Mg3Cd3S2Se4 (Cm), Sb substituting for Se (site 2 of 4), 1 in 12 by OFR2 => net magnetic moment of the simulation cell (spin only) 1 Bohr magnetons, largest local spin magnetic moment μ_spin 0.239 Bohr magnetons
Cd5S2SeTe2 (Cm) by HSE06 => calculated E_gap 1.3 eV